According to rVV10, CaInSCl (space group R3m) (remark: without LO-TO splitting) has a highest-frequency Γ mode without LO–TO splitting of 251 1/cm.
At the DFT (PBEsol) level, ordered BaS0.2Se0.8 (space group Immm) (remark: without LO-TO splitting) shows a highest-frequency Γ mode without LO–TO splitting of 192 1/cm.
According to r²SCAN+rVV10, Sc4HfTaCo6 (space group I4/mmm) (remark: doubtful: it includes the strain energy of another functional's geometry) has an E_form of -0.35 eV per atom.
According to MS2, MgGa2Se4 (space group P-42m) has an E_form of -0.82 eV per atom.